HISS run on KCuH2(110) surface [C2/m], 8.3 Å film finished: ionization potential = 4.24 eV
HSE06 run on Hf5Pt3 [P63/mcm], neutral Hf-on-Pt antisite (HfPt), 32-atom cell finished: N(E) within ~0.4 eV of EF = 0.576 states/eV per atom